Computed values

Crystal	System	Theory	Remark	Result
bixbyite In$_{2}$O$_{3}$	N substituting for O complexed with H at an interstitial site, charge state +1, total spin 1/2, approximate point group C1	hybrid DFT (HSE06)	this charge is never the stable one	net spin on all the H atoms 0.00 electrons; net spin on all the In atoms -0.01 electrons; net spin on all the N atoms 0.85 electrons; net spin on all the O atoms 0.16 electrons
clean silicon (001) surface with a 2×1 reconstruction	reaction C2H2(g) → C2H2* (addition to dangling bonds; one C atom bonds to each site) at the two atoms of one dimer (bare Ge and bare Ge), 2.36 nm² surface cell	RPBE//r²SCAN+rVV10	not checked against measurements	adsorption energy before reaction (negative if bound) -0.09 eV; reaction energy (from the separated reactants to the product) -1.24 eV
clean W(110)	C atom (in C4F3; bonded to F and C, and to 3 W of the surface) of reacted hexafluorobutadiene (split into 3 × F (on W) and C4F3 (on W)), surface coverage 0.88 nm⁻²	PBEsol ΔSCF on r²SCAN+rVV10 geometries	its lab check passed, but had no case like this; other products may be lower	core-level C 1s binding energy (from the Fermi level, calibrated to one measured line) 285.88 eV
amorphous InGaZnO$_{4}$ generated with a cooling rate of 3 K/ps	Zn atom (bonded to 5 O at 1.96 to 2.30 Å), sample 5, generated by quenching, no defect introduced	LAK on r²SCAN geometries	such values missed their lab check; a learned potential made the glass; the sign means little, as η is near 1	quadrupole coupling C_Q of ⁶⁷Zn 20.5 MHz
OH-terminated a-WO$_{3}$ (4.1 OH/nm²) as a model for tungsten native oxide	reaction Ru(tmm)(CO)3 → Ru(tmm)(CO)2* + CO (Ru(tmm)(CO)3 = tricarbonyl(trimethylenemethane)ruthenium) at a full inhibitor layer of trimethoxy(propyl)silane (bound by Si(nPr)(OMe)3 + H* → SiC5H13O2* + CH4O; 2.0 per nm²), less one molecule per cell,, 1.46 nm² supercell	HSE06-D3(BJ)//r²SCAN+rVV10	not checked against measurements; a structure isn't fully relaxed; one patch of a glass that a learned potential made	reaction energy (from the separated reactants to the adsorbed products) 0.88 eV
H/GaN(0001) (adsorbed H outside the reacting site, 1 Al atom in the nearest like top-layer site not bonded to it)	reaction CH3* + H* → CH4(g) (recombinative desorption) at two neighbouring top atoms (Ga-CH3 and Ga-H), 3/4 ML H, 1.05 nm² supercell	HSE06-D3(BJ)//r²SCAN+rVV10	r2SCAN+rVV10 missed its lab check on barriers	activation barrier 2.62 eV; reverse barrier (from the adsorbed products) 0.55 eV
an isolated pair of neutral Mo and Ag atoms	lowest electronic state found, relative to the separate atoms	scalar-relativistic MP2	not checked against measurements	interaction energy (0.4 Å apart) 5475.7 eV; interaction energy (0.5 Å apart) 2848.7 eV; interaction energy (0.6 Å apart) 1633.8 eV; interaction energy (0.7 Å apart) 962.4 eV; interaction energy (0.8 Å apart) 561.3 eV; interaction energy (0.9 Å apart) 334.3 eV
elementary step SiH$_{2}$SiH$_{2}$* → 2SiH$_{2}$* on the Mo(111) surface	-	rev-vdW-DF2	the barrier may be too low, as DFT didn't follow the whole path; the saddle is mainly another motion than the bond's breaking	Si-Si distance in the transition state (breaking bond) 3.24 Å; magnitude of the transition state's imaginary frequency (rigid slab) 245 cm-1; net Bader charge on the adsorbate in the transition state -0.81 e; zero-point correction to the forward barrier -0.08 eV